| crystal | space group | method | enthalpy of formation [eV per atom] |
|---|---|---|---|
| Fe-Co-Al compound FeCo2Al8 | Immm, orthorhombic | DFT (r2SCAN) | -0.28 |
| molybdenum gallium carbide (Mo2Ga2C) | P63/mmc, hexagonal | DFT (r2SCAN) | -0.15 |
| Cu3BS4 | I-42m, tetragonal | DFT (r2SCAN) | -0.40 |
| Li-Tm-Ni compound Li3TmNi8 | R3m, rhombohedral | DFT (r2SCAN) | -0.15 |